Computed values

α-cristobalite SiO2(101) surface with 4.9 single silanol groups/nm², reaction O-TaCl4* + H2 → O-TaHCl3* + HCl (co-reactant's ligand exchange; following O-H* + TaCl5 → O-TaCl4* + HCl; the grafted Ta is bonded to one O and one OH of the surface), A_cell = 1.63 nm² / transition-state theory on HSE06-D3(BJ)//r2SCAN+rVV10 with a ωB97M-V cluster correction (remark: r2SCAN+rVV10 missed its lab check on barriers) / log10(r/s⁻¹) per free site from the gas at 1 Torr and 100 °C: -13.2 / log10(r/s⁻¹) per free site from the gas at 1 Torr and 200 °C: -9.4 / log10(r/s⁻¹) per free site from the gas at 1 Torr and 300 °C: -6.9 / log10(r/s⁻¹) per free site from the gas at 1 Torr and 400 °C: -5.2